r²SCAN gives an O atom (bonded to 1 In, 1 Ga and 2 Zn; 2.82 Å from the defect) at an O vacancy (charge +2; the missing O was bonded to 1 In, 1 Ga and 1 Zn; nearest metals In at 2.2 Å, Zn at 2.3 Å, Ga at 2.8 Å, Zn at 3.1 Å and Zn at 3.4 Å) in amorphous In-Ga-Zn-O (In:Ga:Zn = 1:1:4) (remark: such values missed their lab check; a learned potential made the glass) an oxygen-17 quadrupolar coupling C_Q of 3.20 MHz and an EFG asymmetry parameter η of 0.46.
transition-state theory on rev-vdW-DF2//r2SCAN+rVV10 gives the reaction Mo(cht)(CO)3 → C10H7MoO3* + H* (by C-H scission, on the surface's metal atoms; Mo(cht)(CO)3 = tricarbonyl(cycloheptatriene)molybdenum) on bare TiN(100) (1.16 nm² cell, gas at 10 Pa) (remark: this method missed its lab check on sticking probabilities; the adsorbed molecule has a nearly broken bond; with estimated vibrations) a log10 of the rate constant from the adsorbed state in s⁻¹ at 250 °C of -3.4.
one-shot HSE06 on r2SCAN+rVV10 orbitals and geometries predicts that a slab model of the monoclinic Hf0.5Zr0.5O2 (001) surface (P21/c, free-standing, 2 cation layers) (alternating Hf and Zr planes, 2 H2O adsorbed per 27 Å² cell on each surface) (remark: the same calculation in r2SCAN+rVV10 missed its lab check) has an E_surf (mean of both faces, relative to the crystal and free H2O at 0 K) of 0.1 J m⁻² and an E_ads per H2O on the clean slab (negative if exothermic) of -1.429 eV.
rev-vdW-DF2//r2SCAN+rVV10 predicts that tetraisopropoxohafnium adsorbed on a full inhibitor layer of acetylacetone (enol) (bound by Hacac + NH2* → C5H7O2* + NH3; 3.4 per nm²) on amorphous Si3N4 with 4.3×10¹⁴ cm⁻² NH2 and 4.3×10¹⁴ cm⁻² NH (simulation cell cross-section 1.16 nm²) (remark: not checked against measurements; crowded by its periodic images; one patch of a glass that a learned potential made; the slab has a lower form) has a molecular adsorption energy (negative if bound) of -1.18 eV.
r2SCAN on r2SCAN+rVV10 geometries predicts that one CO2 molecule in amorphous organosilica (SiCOH) with a quarter of its siloxane linkages replaced by Si-CH2-Si (represented by Si32C16O48H32) (most favorable site in one cell, center to nearest glass atom 2.94 Å before insertion, shortest contact after insertion 2.75 Å for O–H) (remark: not checked against measurements; the glass is a bond-switching model) has a gas insertion energy E_ins (w.r.t. the free gas, negative for binding) of -0.23 eV.
PW6B95-D3(BJ)//ωB97X-D3(BJ) predicts that the gas-phase reaction CH3C(O)OH + cyclo[NHSiH2NHSiH2] → CH3C(O)OSiH2NHSiH2NH2 (second reactant: a molecular model of a silazane ring of two Si; surface modeled: silicon nitride) (remark: not checked against measurements; a structure keeps a stray imaginary mode) has an enthalpy of reaction at 298 K of -132.4 kJ mol⁻¹.
optB88-vdW//rev-vdW-DF2 predicts that the reaction Ti(CH3CH(CH3)O)* → Ti* + CH3CH(CH3)O* on Si-terminated C54-TiSi2(111) (remark: this method puts whole depositions too far uphill) has a ΔE_rxn (species adsorbed separately) of 0.96 eV.
ωB97M-V//ωB97X-D3(BJ) gives the gas-phase dissociative electron attachment e⁻ + i-C3F7 → C3F6 + F⁻ (parent molecule: heptafluoroisopropyl radical) (remark: not checked against measurements) a thermodynamic energy threshold E_thr at 0 K of -0.50 eV.
HISS predicts that oxygen vacancy (V_O) in amorphous InGaZnO4 quenched at 270 K/ps (mean of the values at the individual sites) (remark: a learned potential made the glass; leaves out levels buried in the valence band, so may be too shallow; some of its traps are shallow in r2SCAN, and may ionise in a larger cell) has a filled Kohn-Sham defect level relative to the conduction band minimum, charge 0 of -1.90 eV.
r²SCAN gives a freestanding 0.49-nm-thick (100)-oriented thin film of dinickel silicide [Pnma] (12 atomic layers, symmetric Ni termination, as-cut d12 = 0.63 Å to the subsurface Ni layer) (remark: not checked against measurements) an energy per atom relative to the bulk crystal at 0 K of 0.528 eV atom⁻¹ and a (E − E_bulk)/A at 0 K (A the nominal surface area) of 1.96 J m⁻².
optB88-vdW//rev-vdW-DF2 predicts that the reaction ZnCl* → Zn* + Cl* on Co(0001) (remark: this method puts whole depositions too far uphill) has a ΔE_rxn (species adsorbed separately) of -0.28 eV.
RPBE//r2SCAN+rVV10 gives a neutral N atom on C's site in H-terminated 4H-SiC(11-20) (periodic surface cell, 1.07 nm²) (remark: r2SCAN+rVV10 missed its lab check; may include the trapping of the dopant's carrier) a segregation energy from the fifth atomic layer to the top atomic layer (negative if favourable) of 0.27 eV, a segregation energy, E(atomic layer 3) − E(atomic layer 5) of 0.04 eV, a segregation energy from the fifth atomic layer to the fourth atomic layer (negative if favourable) of 0.00 eV and a segregation energy from the fifth atomic layer to the top atomic layer, with that site's H gone to the gas as ½ H2 (negative if favourable) of -1.67 eV.